Simulation summary

Compound & Space group & Case & Functional & Remark & Result \\
\hline
OH-terminated α-cristobalite SiO$_2$(101) (4.9 single silanols/nm²) & - & etch step (*CH2)2(*O)SiF + H(g) → (*CH2)(*O)SiF• + *CH3 (H• breaking the Si-C back bond, from the C side; CH2 in place of two of the site's O neighbours), surface area of 1.63 nm² per cell & HSE06-D3(BJ)//r²SCAN+rVV10 & not checked against measurements; the product probably lies well above its usual form & reaction energy ΔE$_r$ from the isolated reactants to the product -0.13 eV \\
H-terminated Si(110) except at the reaction site & - & reaction SiH3Cl(g) → SiH2Cl* + H* (dissociative adsorption) at two bonded surface atoms (bare Si and bare Si), A = 1.25 nm² per surface cell & transition-state theory on rev-vdW-DF2//r²SCAN+rVV10 & r2SCAN+rVV10 missed its lab check on barriers & decadic logarithm of the rate per available site in 1/s, from the gas phase over the barrier, at 1 Torr and 400 °C 2.0; decadic logarithm of the rate per available site in 1/s, from the gas phase over the barrier, at 1 Torr and 600 °C 1.9; decadic logarithm of the rate per available site in 1/s, from the gas phase over the barrier, at 1 Torr and 800 °C 1.9; decadic logarithm of the rate per available site in 1/s, from the gas phase over the barrier, at 1 Torr and 1000 °C 1.9; log10 of the surface reaction rate constant in s⁻¹, starting from the adsorbed state, at 400 °C 10.3; log10 of the surface reaction rate constant in s⁻¹, starting from the adsorbed state, at 600 °C 10.7 \\
Si(NH2)3-NHSi(OH)3 + HF reaction in water (Si–N bond breaking, silicon nitride cluster model) & - & 3 further explicit waters, etchant at 1 mol/L, associative path & PBE0-D3(BJ)/SMD//B3LYP-D4 & this method missed its lab check & free energy of the pre-reaction complex with respect to the isolated reactants at 25 °C -17.2 kJ/mol; Gibbs free energy change at 25 °C from the separated reactants to transition state 1 (Si-F bond-forming step) 10.0 kJ/mol; free energy of intermediate 1 (adduct) at 25 °C with respect to the separated reactants -47.4 kJ/mol; ΔG(separated reactants → TS2) at 25 °C (H transfer) -13.2 kJ/mol; Gibbs free energy change from the separated reactants to the second intermediate, an adduct, at 25 °C -32.8 kJ/mol; Gibbs energy ΔG of transition state 3 (hydrogen transfer step) with respect to infinitely separated reactants at 25 °C -14.4 kJ/mol \\
rhombohedral Ca$_2$Pd$_3$Ge & #166 & at the r2SCAN equilibrium geometry & LAK + Boltzmann transport with a constant mean free path & the same calculation in r2SCAN missed its lab check; a component's sign depends on the scattering that is assumed & ordinary Hall coefficient R$_0$ at 295 K in a weak field parallel to a (negative for electron-like carriers) -2.91 ×10⁻¹⁰ m³/C; ordinary Hall resistivity per unit field ρ$_H$/B at 295 K for weak B along c (negative for electron-like conduction) 1.45 ×10⁻¹⁰ m³/C; direction-averaged ordinary low-field Hall coefficient R$_H$ at 295 K (negative for electrons) -1.46 ×10⁻¹⁰ m³/C \\
reaction Mo(HN(CH3)2)N* → MoN* + HN(CH3)2* on Mo/N-terminated β-Mo2N(001) & - & - & harmonic transition-state theory on rev-vdW-DF2 & this method missed its lab check on barriers; the program warned about an electronic state & log₁₀ of the forward rate constant k$_f$ (s⁻¹) at 200 °C 1.8; log₁₀ of the forward rate constant k$_f$ (s⁻¹) at 300 °C 3.8; log₁₀ of the forward rate constant k$_f$ (s⁻¹) at 400 °C 5.2 \\
amorphous In-Ga-Zn oxide (In:Ga:Zn = 5:1:6) & - & In atom (bonded to 5 O; to 4 O without the defect; 3.22 Å from the defect) at interstitial H (charge -1; as a hydroxyl; nearest metals Zn at 2.4 Å, Ga at 2.5 Å, Zn at 2.6 Å, In at 2.8 Å and In at 3.0 Å) & LAK on r²SCAN geometries & such values missed their lab check, which had only other elements; a learned potential made the glass; it may ionize in a larger cell; metals trap two of the electrons, and in HSE06 such forms are almost never as stable as charge +1 & ¹¹⁵In NQCC (C_Q) 198 MHz \\
surface reaction CHCHCHCH_ads → CHCHCHC_ads + H_ads on single-crystal Ru(0001) & - & - & optB88-vdW//rev-vdW-DF2 & not checked against measurements & surface reaction energy ΔE, each adsorbate in its own cell -0.34 eV \\
interstitial fluorine in amorphous indium gallium zinc oxide (In:Ga:Zn = 3:1:2) & - & at a site where it rests at charge -1 as a fluoride ion, with F bonded to Ga at 2.06 Å, In at 2.07 Å, Zn at 2.35 Å, Fermi level at the conduction band minimum, against ½F2 & hybrid DFT (HSE06) & a learned potential made the glass; not checked against measurements; one site in one model & energy of formation for charge state -1 -2.75 eV \\
SiMe3(NMe2) adsorbed on fluorinated β-Ga2O3(010), with 2.9 terminal F and 8.7 bridging F per nm² & - & molecular adsorption, coverage 0.73 nm⁻² & r²SCAN+rVV10 & the surface is metastable, as it has a lower form & length of the shortest adsorbate-to-surface N-Ga bond 2.06 Å; largest change in Si–N bond distance upon adsorption 0.160 Å; largest change in C–N bond distance upon adsorption 0.055 Å; largest change in Si–C bond distance upon adsorption -0.014 Å \\
Co(0001) (clean surface) & - & inhibitor layer of ethanol (bound by EtOH → C2H5O* + ½ H2), 1.47 nm² slab cell, inhibitor loading 0.7 molecules/nm² & r²SCAN+rVV10 & - & average oxygen–cobalt distance for the bonds that attach the adsorbate to the surface 1.97 Å; mean Bader (QTAIM) charge of a molecule's largest adsorbed fragment -0.57 e; Δμ per cell vs. the uninhibited surface (positive for positive end outward) 0.40 e Å \\
reaction Nb(SH)(g) + e⁻ → Nb(g) + SH⁺(g) + 2e⁻ & - & - & r²SCAN-D4//ωB97X-D3(BJ) & not checked against measurements & 0 K thermochemical limit for the reaction 13.92 eV \\
5-layer stack of BN in Ab Ba Ac Ca Ac stacking & - & bottom-up stacking notation, uppercase anions & HSE06 on r²SCAN+rVV10 geometries & not checked against measurements & M-point conduction-band minimum (CBM) measured from the upper-surface vacuum level -1.035 eV; wavefunction weight on layer 1 from the bottom at the conduction band edge E$_c$ 3 %; wavefunction weight on layer 2 from the bottom at the conduction band edge E$_c$ 15 %; wavefunction weight on layer 3 from the bottom at the conduction band edge E$_c$ 32 %; wavefunction weight on layer 4 from the bottom at the conduction band edge E$_c$ 39 %; wavefunction weight on layer 5 from the bottom at the conduction band edge E$_c$ 12 % \\
low-density amorphous InGaZnO$_4$ (5.53 g/cm³) & - & In atom (bonded to 5 O at 2.06 to 2.41 Å), defect-free quenched configuration #7 & HSE06 on r²SCAN geometries & such values missed their lab check, which had only other elements; a learned potential made the glass & ¹¹⁵In NQCC (C_Q) 138 MHz \\
gas-phase oxidative addition of HI to PtCl2(CO)2 to form PtHCl2I(CO)2 & - & - & transition-state theory with Eckart tunneling on PBE0-D3(BJ)//ωB97X-D3(BJ) & the same calculation in ωB97M-V missed its lab check on rates; may be far slower at low pressure & log₁₀[k$_∞$(100 °C)/(cm³ molec⁻¹ s⁻¹)] -29.3; log₁₀[k$_∞$(200 °C)/(cm³ molec⁻¹ s⁻¹)] -25.9; log₁₀[k$_∞$(300 °C)/(cm³ molec⁻¹ s⁻¹)] -23.6; log₁₀[k$_∞$(400 °C)/(cm³ molec⁻¹ s⁻¹)] -22.0 \\
Al(C2H5)I2 adsorbed on Al-terminated γ-TiAl(110) & - & - & RPBE//rev-vdW-DF2 & the same calculation in rev-vdW-DF2 missed its lab check; some starts fell apart, so it may be short-lived & E$_{ad}$ (negative = bound) -0.98 eV; energy of formation from Al(s), CH$_4$(g), HI(g) and H$_2$(g) -1.30 eV \\
NH$_3$ attack on a Si(OH)$_3$-OSiH$_3$ cluster representing SiO$_2$ with Si–O bond rupture in aqueous medium & - & microsolvated by 3 extra waters, 1 mol/L etchant, associative route & DLPNO-CCSD(T)/CBS//B3LYP-D4 plus ωB97M-V/SMD solvation & this method missed its lab check & free energy of the pre-reaction complex with respect to the isolated reactants at 25 °C 30.6 kJ/mol; Gibbs free energy change at 25 °C from the separated reactants to transition state 1 (Si-N bond-forming step) 56.1 kJ/mol; ΔG of the adduct intermediate with respect to the separate reactants at 25 °C 43.2 kJ/mol; Gibbs energy at 25 °C of the second transition state, where the silicon–oxygen bond breaks, referenced to infinitely separated reactants 124.9 kJ/mol; G(product complex) − G(separated reactants) at 25 °C 83.6 kJ/mol \\
Σ19 (532)[-111] symmetric tilt grain boundary in CsCl-type RuAl & - & - & LAK + Landauer transport & the same calculation in r2SCAN missed its lab check on pure metals' clean boundaries & RA 0.892 fΩ m²; mean electron reflection probability 54.9 %; ballistic Landauer conductance per unit area 0.6152 ×10¹⁵ S/m² \\
a-HfO$_2$ with a surface OH coverage of 6.7 per nm² & - & reaction C6H13S* + H2O → HexSH + OH* at a full inhibitor layer of hexanethiol (bound by HexSH + OH* → C6H13S* + H2O; 4.2 per nm²), A = 1.19 nm² per cell & r²SCAN+rVV10 & one patch of a glass that a learned potential made & zero-point correction to the TS energy referenced to the separated reactants -0.04 eV \\
perovskite SrHfO$_3$ with 1 Al substituting for Hf and 1 H interstitial per 8 formula units & - & lowest-energy configuration found, zero stress, space group P1, pseudocubic axes a ≤ b ≤ c, single-domain response at 0 K and constant strain & r²SCAN+rVV10 with PBEsol's Born charges and ε∞ & this method missed its lab check & average static permittivity ⟨ε$_s$⟩ 27.9; static dielectric tensor component ε$_{aa}$ 27.0; static dielectric tensor component ε$_{bb}$ 27.6; static k value in the c direction 29.3 \\
pseudomorphic monolayer of Cu on Mo(110) & - & - & DFT (PBEsol) & the added element's arrangement is assumed & electron work function 4.45 eV \\
4H-SiC & - & complex of phosphorus replacing silicon and a carbon-on-silicon antisite defect (P$_{\mathrm{Si}}$–C$_{\mathrm{Si}}$), 4H polytype, charge +1, C1 symmetry, local vibrational mode: the 2nd highest of 7, mostly of atoms other than the defect's C and P, in a phonon gap & PBEsol at r²SCAN's lattice & its lab check passed, but had no case like this & harmonic wavenumber ν̃ 707 cm^-1 \\
Cd diffusion in bulk fcc Cu & - & - & DFT (r2SCAN) & this method missed its lab check & sum of migration energy and any defect formation energy 1.72 eV \\
e + CH$_2$FCF$_3$ → F + CH$_2$FCF$_2$+ + 2e (dissociative ionization, gas phase) & - & parent molecule: 1,1,1,2-tetrafluoroethane & ωB97M-V//ωB97X-D3(BJ) & - & 0 K thermochemical limit for the reaction 13.59 eV \\
the reaction NbF5(g) + 13/4 Si3H8(g) → NbSi2(s) + 5/4 SiF4(g) + 13/2 SiH4(g) & - & - & rev-vdW-DF2 & this method missed its lab check, putting depositions too far uphill & reaction energy without zero-point or thermal corrections -4.28 eV; ΔG$_{rxn}$ (200 °C, each gas at 1 bar) -5.60 eV; ΔG$_{rxn}$ (300 °C, each gas at 1 bar) -5.84 eV; ΔG$_{rxn}$ (400 °C, each gas at 1 bar) -6.07 eV \\